Simulation summary

α-cristobalite SiO2(101) with 4.9 single silanols per nm², band of the Si-O stretch of OH bonded to Hf and Si (mixed with the motion of the slab's own bonds; one mode per cell) at the reacting site before the step O-HfCl3* + H2S → O-HfCl2(SH)* + HCl (earlier: HfCl4 binds at O-H and loses Cl as HCl), 1.6 nm² cell; PBEsol; average length of the bonds undergoing the stretching vibration: 1.685 angstrom
otherwise H-terminated Si(001)-2×1, band of the Ge-Si stretch of SiH3 bonded to Ge (mixed with the motion of the slab's own bonds; one mode per cell) at the reacting site after the step Si2H6(g) → SiH3* + SiH3* (at the two atoms of one dimer (bare Si and bare Ge)), A_cell = 2.4 nm²; r²SCAN+rVV10 (remark: the product may have lower forms); average length of the bonds undergoing the stretching vibration: 2.372 angstrom; Cartesian interatomic force constant along the bond: 8.6 eV/Å²; relative weight of the specified vibration in the band: 77 %